Calculated properties

Calculations on AgCuIn<sub>2</sub>Bi<sub>2</sub> (1 1 0) [F222] (4.8 Å film) with BEEF-vdW yield a calculated bandgap energy of 0.00 eV.